DFT results

1. tetragonal PbB2Te4 (space group I422, No. 97): DFT-r2SCAN (remark: without LO-TO splitting) top zone-centre optical mode 637 cm⁻¹
2. rock-salt ScBi (space group Fm-3m, No. 225): vdW-DF2 calculated electronic band gap 0.00 eV
3. tetragonal Ni2AuCuIn8 (space group P422, No. 89): DFT-r2SCAN enthalpy of formation -0.13 eV per atom
4. rock-salt YN (space group Fm-3m, No. 225), +2% axial strain in the [001] direction: HLE17 calculated electronic band gap 0.73 eV; vs observed: unstrained YN (Fm-3m): band gap 1.5 eV
5. BAl6P2As5 (space group Imm2): SG4 (remark: doubtful: it includes the strain energy of another functional's geometry) enthalpy of formation -0.24 eV per atom
6. trigonal MgBeHg2Te4 (space group P3m1, No. 156): PET-MAD-S 1.6 (machine-learned potential) G_VRH 14.79 GPa, Hill-averaged Young's modulus 39.58 GPa, C11 57.90 GPa, C12 32.07 GPa, C13 25.99 GPa, C33 85.17 GPa
7. hexagonal Zr2Rh2GaAl (space group P-6m2, No. 187): MACE-MPA-0 (machine-learned potential) (remark: without LO-TO splitting) top zone-centre optical mode 314 cm⁻¹
8. orthorhombic Ti7W5 (space group Cmmm, No. 65), (001) biaxial strain, ε = +1.5%: DFT-r2SCAN mean atomic volume 16.7 Å³/atom